Calculated properties

* Cs<sub>4</sub>Cu<sub>3</sub>AgPo<sub>4</sub> (I-42m): PET-MAD-S 1.6 (machine-learned potential) (remark: doubtful: the cell and its end members may not have kept one structure) mixing energy relative to CsAgPo and CsCuPo in the P4/nmm structure 7.745 meV/atom
* Cs<sub>2</sub>CuAgPo<sub>2</sub> (P-4m2): GGA-PBEsol (remark: doubtful: the cell and its end members may not have kept one structure) mixing energy relative to CsAgPo and CsCuPo in the P4/nmm structure 19.01 meV/atom